Computed values

The N-Y pair (N$_{O}$–Y$_{Hf}$) in ordered Hf$_{0.5}$Zr$_{0.5}$O$_2$ (#7) (polar orthorhombic phase, alternating Hf/Zr (001) layers, charge state +3, S = 1/2, O site coordinated by 2 Hf and 1 Zr (average distance 2.11 Å), approximately C1 symmetry) was studied in HSE06, where its sum of Hf atomic spin populations equals 0.01 electrons, its sum of N atomic spin populations equals 0.55 electrons, its sum of O atomic spin populations equals 0.41 electrons, its sum of Y atomic spin populations equals 0.02 electrons and its sum of Zr atomic spin populations equals 0.02 electrons.
The Zr-O pair (Zr$_{Hf}$–O$_{i}$) in monoclinic hafnia (defect charge +1, electron spin 1/2, point symmetry ~C1) was studied in DD-PBE0 on HSE06 geometries (remark: this charge is never the stable one), where its sum of Hf atomic spin populations equals -0.01 electrons, its sum of O atomic spin populations equals 1.03 electrons and its sum of Zr atomic spin populations equals -0.01 electrons.
The N-P pair (N$_{O}$–P$_{Si}$) in zircon-type hafnium silicate (defect charge -1, electron spin 1/2, point symmetry ~C1) was studied in DD-PBE0 on HSE06 geometries (remark: this charge is never the stable one), where its sum of Hf atomic spin populations equals 0.70 electrons, its sum of N atomic spin populations equals 0.00 electrons, its sum of O atomic spin populations equals 0.26 electrons, its sum of P atomic spin populations equals 0.01 electrons and its sum of Si atomic spin populations equals 0.03 electrons.